With GGA-PBEsol, we obtain for the band of the symmetric Si-Cl stretch of Cl bonded to Si (one mode per cell) at the reacting site after the step SiH2Cl2(g) → SiHCl2* + H* (at the two atoms of one dimer (bare Si and bare Ge)) on clean Si(001)-2×1 (2.4 nm² cell) (remark: not checked against measurements; the product may have lower forms) an absolute IR intensity A per cell (E-field perpendicular to the surface) of 37 km/mol.

With GGA-PBEsol, we obtain for the band of the bend of OH bonded to Si (mixed with the motion of the slab's own bonds; Si-O stretch of OH bonded to Si; the 3rd highest in wavenumber of 4 such; one mode per cell) at the reacting site before the step O-H* + SiMe2(NMe2)2 → O-SiMe(NMe2)2* + CH4 on a-SiO2 (4.1 OH/nm²) (1.5 nm² surface cell) (remark: not checked against measurements; one small patch, and a learned potential made the glass; less sure, as it couples to atoms that were held; rough, from few k-points) an IR intensity per cell summed over both in-plane directions of 190 km/mol.